## clean ruthenium (0001) surface, reaction Ta(NMe2)5 → Ta(NMe2)4* + NMe2* (Ta(NMe2)5 = pentakis(dimethylamido)tantalum) at a full inhibitor layer of acetic acid (bound by AcOH → C2H3O2* + ½ H2; 7.6 per nm²), less one molecule per cell,, 1.57 nm² cell, gas at 10 Pa
transition-state theory on r2SCAN+rVV10 results
remark: not checked against measurements; a surface atom is drawn up, over an unknown barrier; from a constrained structure, not a true saddle; with estimated vibrations
log10(ν / s⁻¹) of the reaction out of the adsorbed state at 250 °C: 9.0
log k (base 10, k in s⁻¹) for the surface reaction from the adsorbed state at 250 °C: -55.9

## Ti(HBr)(NH2)Br2 adsorbed on the N/Ti-terminated TiN(100) surface
r2SCAN+rVV10//rev-vdW-DF2 results
remark: the same calculation in rev-vdW-DF2 missed its lab check
formation energy (reference phases: Ti(s), HBr(g), NH3(g), H2(g)): -6.71 eV

## gas-phase dissociation GeH3(vinyl)⁺ → GeH3 + C2H3⁺
ωB97M-V//ωB97X-D3(BJ) results
remark: not checked against measurements
fragmentation energy at 0 K: 2.53 eV

## methylated amorphous SiO2 (a model of SiOCH), with 2.8 Si-CH3 and 1.4 OH per nm², carrying the product of O-H* + MoOF4 → O-MoOF3* + HF, reaction MoOF3* + H2 → MoHOF2* + HF, 1.45 nm² cell, gas at 10 Pa
transition-state theory on ωB97M-V//r2SCAN+rVV10 results
remark: not checked against measurements; one patch of a glass that a learned potential made; the reference surface relaxed to a lower form; the slab may have a lower form
Arrhenius activation energy referenced to the adsorbed state at 250 °C: 1.60 eV
log k (base 10, k in s⁻¹) for the surface reaction from the adsorbed state at 250 °C: -4.2
log10(k_−1/s⁻¹) for the reverse step at 250 °C: 3.0
Arrhenius activation energy of the gaseous product's desorption step, 250 °C: 0.54 eV
decadic logarithm of the rate constant for release of the gaseous product from the surface in s⁻¹ at 250 °C: 10.5
log10 of the reaction probability at 250 °C: -17.8

## gas-phase insertion reaction of SiH2 with ZrCl4 giving Zr(SiH2Cl)Cl3
ωB97X-D3(BJ) results
length of the reacting Zr–Cl bond in the first reactant: 2.31 angstrom
Zr–Cl Mayer bond order in the first reactant (reacting bond): 1.12
Zr Hirshfeld charge (first reactant): 0.63 e

## gas-phase dissociative electron attachment e⁻ + InH2(SiMe3) → InH(SiMe3)⁻ + H
ωB97M-V//ωB97X-D3(BJ) results
remark: not checked against measurements
thermodynamic threshold energy at 0 K: 1.60 eV

## Na3AgIn2 (space group Fd-3m), r2SCAN structure
r2SCAN + SOC results
ρ₀λ figure of merit in the constant-mean-free-path approximation: 34.3 ×10⁻¹⁶ Ω m²

## CH4 adsorbed on bare monoclinic HfO2(-111), coverage 0.76 per nm², intact
r2SCAN+rVV10 results
sum of the net atomic Bader charges over the adsorbate: 0.01 e
adsorption-induced vacuum level shift: -0.17 eV

## gas-phase dissociative electron attachment e⁻ + LaMe2 → LaMe + CH3⁻
ωB97M-V//ωB97X-D3(BJ) results
remark: not checked against measurements
thermodynamic threshold energy at 0 K: 2.46 eV

## Ge–Si bond cleavage in Ge(SiH3)3-SiH3 (a cluster model of SiGe) by HF in aqueous solution, 3 further explicit waters, etchant at 1 mol/L, direct path with no adduct
ωB97M-V/C-PCM//B3LYP-D4 results
remark: this method missed its lab check; ωB97M-V's barriers for Ge and SiGe are far above those from measured etch rates
Gibbs free energy barrier at 25 °C (largest rise from the reactants or any preceding minimum): 216.8 kJ mol⁻¹
base-10 logarithm of the per-bond Eyring rate in s⁻¹ at 25 °C and an etchant concentration of 1 mol L⁻¹: -25.2

## gaseous Hf(NEt2)⁺, cation of: (diethylamido)hafnium
ωB97M-V//ωB97X-D3(BJ) results
spin multiplicity of the ground state: 1

## non-crystalline In-Zn oxide of metal composition In:Zn = 2:1, In atom (bonded to 6 O; 3.81 Å from the defect) at an O vacancy (charge 0; the missing O was bonded to 3 In; nearest metals In at 1.7 Å, In at 1.8 Å, In at 2.8 Å, In at 3.3 Å and In at 3.7 Å)
DFT (r2SCAN) results
remark: such values missed their lab check, which had only other elements; a learned potential made the glass
indium-115 quadrupolar coupling C_Q: -300 MHz
electric field gradient asymmetry parameter: 0.68

## amorphous Ga-Zn oxide (Ga:Zn = 1:2), Zn atom (bonded to 4 O; 2.12 Å from the defect) at an O vacancy (charge +2; the missing O was bonded to 4 Zn; nearest metals Zn at 2.1 Å, Zn at 2.4 Å, Zn at 2.5 Å, Zn at 2.9 Å and Ga at 3.0 Å)
LAK on r2SCAN geometries results
remark: such values missed their lab check; a learned potential made the glass; includes a lasting rearrangement of the glass; the sign means little, as η is near 1
zinc-67 quadrupolar coupling C_Q: 23.2 MHz

## vitreous Si4O5N2, reaction Si-O + NH3 → Si-NH2 + H-O of one molecule with one Si-O bond, at one 1.67 Å bond picked for a low transition state and for a low product, with the attacked Si bonded to 3 O and 1 N, and the leaving O to 2 Si at an angle of 91° to the bond
transition-state theory on r2SCAN+rVV10 results
remark: not checked against measurements; a learned potential made the glass; other bonds change too; the highest of 2 saddles; no tunnelling or back reaction
log10 of the reaction rate per bond in s⁻¹ at 400 °C, in equilibrium with the gas at 1 bar: 2.0
log10 of the reaction rate per bond in s⁻¹ at 900 °C, in equilibrium with the gas at 1 bar: 3.2

## SiCl4 on Ge(100)(2×1) with a single SH and a single H on each dimer, the SH groups aligned on one side of the row, coverage 0.78 per nm², intact
rev-vdW-DF2//r2SCAN+rVV10 results
remark: not checked against measurements
adsorption energy (negative if bound): -0.29 eV

## amorphous In-Ga-Zn-O (In:Ga:Zn = 2:1:2), H atom (neighbours Zn at 1.86 Å (which has 3 O), In at 1.93 Å (5 O), In at 2.23 Å (5 O); nearest O at 2.35 and 2.56 Å) at an O vacancy holding one H (charge 0; as H on metal; the missing O was bonded to 2 In and 2 Zn; nearest metals Zn at 1.9 Å, In at 2.1 Å, In at 2.3 Å, Zn at 2.4 Å and Ga at 2.7 Å)
DFT (r2SCAN) results
remark: not checked against measurements; a learned potential made the glass; it may ionize in a larger cell; this form is never the stable one in HSE06
isotropic hyperfine coupling a_iso(¹H): -3.1 MHz
weakest principal hyperfine coupling to the hydrogen-1 nucleus: -0.4 MHz
principal ¹H hyperfine coupling constant of intermediate magnitude: -4.2 MHz
principal value of A(¹H) with the largest magnitude: -4.8 MHz

## a free-standing (001) film of 6 cation layers cut from tetragonal (P42/nmc) ZrO2, indexed on a 3.6 × 3.6 × 5.2 Å cell, with 1 × (3 O replaced by 2 N) on each face per 26 Å² cell
r2SCAN+rVV10 results
remark: not checked against measurements; it may have no barrier to the lower form; only metastable; the k-mesh can miss a band edge
ionisation potential averaged over the two faces: 5.00 eV
E_vac − E_CBM averaged over both faces: 2.80 eV
theoretical band gap (counting any surface states): 2.19 eV

## Mo native oxide, modeled as a-MoO3 with 4.1 OH/nm², reaction O-H* + MoOCl4 → O-MoCl4(OH)*, 1.46 nm² cell, gas at 10 Pa
transition-state theory on ωB97M-V//r2SCAN+rVV10 results
remark: r2SCAN+rVV10 missed its lab check on sticking probabilities; an upper limit; from a constrained structure, not a true saddle; one patch of a glass that a learned potential made; with estimated vibrations
log k (base 10, k in s⁻¹) for the surface reaction from the adsorbed state at 250 °C: -3.1

## dissociation of adsorbed C6H6 into adsorbed cyclo[CCHCHCHCHCH] and adsorbed H on Mo(111)
harmonic transition-state theory on optB88-vdW//rev-vdW-DF2 results
remark: the same calculation in rev-vdW-DF2 missed its lab check on barriers
log₁₀ of the forward rate constant k_f (s⁻¹) at 200 °C: 4.1
log₁₀ of the forward rate constant k_f (s⁻¹) at 300 °C: 5.7
log₁₀ of the forward rate constant k_f (s⁻¹) at 400 °C: 6.9
log10 of the reverse reaction rate per site in s⁻¹ at unit coverages and 300 °C: 5.8
log10 γ at 300 °C, γ = reaction probability per gas-surface collision: 0.0

## adsorbed WOF4 on hydroxylated alpha-Al2O3(0001), 15.3 bridging OH/nm², coverage 0.73 per nm², intact
ωB97M-V//r2SCAN+rVV10 results
remark: not checked against measurements
adsorption energy (negative if bound): -1.44 eV

## Ti at the Σ13 (320)[001] symmetric tilt grain boundary in fcc Cu, substituting for Cu 2.7 Å from the boundary plane, one solute atom per 0.69 nm²
DFT (r2SCAN) results
remark: this method missed its lab check
segregation energy ΔE_seg from a bulk Cu substitutional site (negative if bound): -0.10 eV

## Zr-doped SrTiO3 perovskite (5 Zr replacing Ti per 8 f.u.), one quasi-random cell, stress-free
HSE06 on r2SCAN+rVV10 geometries results
remark: not checked against measurements
formation energy relative to 0.375 perovskite SrTiO3 + 0.625 perovskite SrZrO3: 70.8 meV per formula unit

## NH3 adsorbed on the Ir(111)(2×2)-O surface with O in fcc hollows at 1/4 ML, coverage 0.98 per nm², intact
vdW-DF2 results
shortest interfacial N-Ir bond, adsorbate N to substrate Ir: 2.23 angstrom

## amorphous-phase InGaZnO4, O atom (of a hydroxyl; neighbours Ga at 1.89 Å (which has 4 O), Ga at 1.89 Å (4 O); H at 1.005 Å; 1.0 Å from the defect) at interstitial H (charge +1; as a hydroxyl; nearest metals Ga at 2.4 Å, Zn at 2.6 Å, Ga at 2.6 Å, Ga at 3.1 Å and Zn at 3.1 Å)
r2SCAN with a full core hole results
remark: such values missed their lab check; a learned potential made the glass
shift in the O K-edge absorption threshold with respect to the same atom without the defect: 1.85 eV
defect-induced shift of the same atom's O K-edge absorption centroid: 1.25 eV

## the gas-phase dissociative electron attachment e⁻ + SeCl(SMe) → SeCl + SMe⁻
CCSD(T)//ωB97X-D3(BJ) results
remark: not checked against measurements
thermodynamic threshold energy at 0 K: 0.61 eV

## P21/c HfO2 with 6.25% Al on the cation sublattice, 1.56% compensating vacancies on the O sublattice and sequential dopant filling of adjacent (010) cation planes (indexed in the polar cell), stress-free, Hf30Al2O63 cell
r2SCAN+rVV10 results
average effective coordination number of Al: 4.6
d_mean(Al), bond length: 1.887 angstrom
average effective coordination number of Hf: 6.5
d_mean(Hf), bond length: 2.117 angstrom
average effective coordination number of O: 3.3
d_mean(O), bond length: 2.102 angstrom

## gas-phase reaction SiF3(NHtBu) → SiF3 + NHtBu
a collision-limit estimate on PBE0-D3(BJ) results
remark: not checked against measurements
log10(k∞,max/s⁻¹) at 200 °C: -30.6
log10(k∞,max/s⁻¹) at 300 °C: -21.8
log10(k∞,max/s⁻¹) at 400 °C: -15.6

## freestanding (110)-oriented film of rocksalt MgO (Fm-3m, 10 cation layers thick), 2×2 cell, with 2 × (O replaced by NH) on each face per 50 Å² cell
r2SCAN+rVV10 results
remark: not checked against measurements; sensitive to the arrangement of H
mean bond length of NH with 4 nearest-neighbour cations at the face of higher vacuum energy: 2.16 angstrom
avg. Bader charge of 4-fold cation-coordinated NH on the slab face with higher E_vac: -1.59 e
average metal–oxygen bond distance for O bonded to 4 cations on the side with the higher vacuum level: 2.02 angstrom
avg. O Bader charge (bound to 4 cations, higher-E_vac face): -1.64 e

## breakdown of C2H5 already adsorbed on tungsten (110) into CH3* and CH2*
harmonic transition-state theory on RPBE//rev-vdW-DF2 results
log₁₀ of the forward rate constant k_f (s⁻¹) at 200 °C: 2.2
log₁₀ of the forward rate constant k_f (s⁻¹) at 300 °C: 4.3
log₁₀ of the forward rate constant k_f (s⁻¹) at 400 °C: 5.7
log10 of the reverse reaction rate per site in s⁻¹ at unit coverages and 300 °C: -1.6

## aqueous-phase Ge–Ge cleavage reaction of GeH(OH)2-GeH3 (a cluster model for Ge) with F⁻, 3 further explicit waters, etchant at 1 mol/L, associative path
LC-ωPBE-D3(BJ)/SMD//B3LYP-D4 results
remark: this method missed its lab check
fourth transition-state free energy with respect to infinitely separated reactants (hydrogen transfer, 25 °C): 130.0 kJ mol⁻¹
G_rel of the product complex (25 °C, reference: infinitely separated reactants): 32.2 kJ mol⁻¹

## RuCp2 adsorbed on bare θ-TaN(0001), ending in Ta, coverage 1.12 per nm², intact
r2SCAN+rVV10 results
remark: this method missed its lab check; the program warned about an electronic state; partly dissociated, with a bond stretched by over 18%; the surface is metastable, as it has a lower form
adsorption energy (negative if bound): -4.54 eV

## beta-Si3N4, substitutional phosphorus on the silicon site complexed with the hydrogen interstitial (P_Si–H_i), net spin 1 μB at charge -1 and 0 μB at charge -2
hybrid DFT (HSE06) results
remark: it has rearranged away from the named sites; one charge is never the lowest (negative U); such values missed their lab check
E_rel (q = -1, from the q = -2 geometry): 1.29 eV
Huang–Rhys factor S for relaxation in charge state -1 from the geometry of charge state -2: 26
effective phonon frequency ħΩ for charge state -1 in the -1/-2 configuration coordinate diagram: 45 meV
E_rel (q = -2, from the q = -1 geometry): 1.22 eV
Huang–Rhys factor S for relaxation in charge state -2 from the geometry of charge state -1: 21
effective phonon frequency ħΩ for charge state -2 in the -1/-2 configuration coordinate diagram: 52 meV